We ran DFT-r2SCAN on interstitial O (Oᵢ) in bixbyite In₂O₃ (Ia3̄) (charge +2) (remark: such values missed their lab check, which had only other elements) and found that its initial-state In 3d binding-energy shift from the perfect crystal (one atom 2.4 Å from the defect's centre) is 1.08 eV, its initial-state In 3d binding-energy shift from the perfect crystal (one atom 2.6 Å from the defect's centre) is 1.11 eV, its initial-state In 3d binding-energy shift from the perfect crystal (one atom 2.8 Å from the defect's centre, the lower in value of 2 sorts there) is 0.70 eV, its initial-state In 3d binding-energy shift from the perfect crystal (one atom 2.8 Å from the defect's centre, the higher in value of 2 sorts there) is 0.82 eV, its initial-state In 3d binding-energy shift from the perfect crystal (one atom 2.9 Å from the defect's centre) is 0.71 eV and its initial-state In 3d binding-energy shift from the perfect crystal (one atom 3.1 Å from the defect's centre) is 0.93 eV.